crystal, symmetry, functional, calculated bandgap energy [eV]
SrCu2CdF8, I-4, HSE06, 4.95
NaTl2PuI6, R3, HSE06, 2.74
Li3In(AsO4)2, C2/m, HSE06, 4.47
CsFeF4, P4/nmm, HSE06, 4.87
Li3Cr2PuSe6, C2/m, r2SCAN, 0.22
Cu2F5, C2/c, HSE06, 1.16
Zr2Ag3Al2, Cmmm, r2SCAN, 0.00
MgRuIrSb, F-43m, HSE06, 0.00